Calculated properties

Compound & Case & Method & Remark & net per-cycle N growth at 400 °C [atoms/nm²] & net per-cycle Ti growth at 400 °C [atoms/nm²] \\
\hline
TiN thermal ALD with alternating TiBr$_4$ and (CH$_3$)$_3$CNH$_2$ pulses, TiBr$_4$ first, on TiN(100) with mixed N–Ti termination & doses: 10 Pa for 2 s then 100 Pa for 10 s, with 5 s purges & a mean-field microkinetic model on optB88-vdW//rev-vdW-DF2 (worse than guessing on published processes) & this model missed its lab check; the model lacks some of a nitride's states, so a lack of growth may be false; no growth of TiN; that may be false, as this functional puts deposition too far uphill & 0.00 & 0.00 \\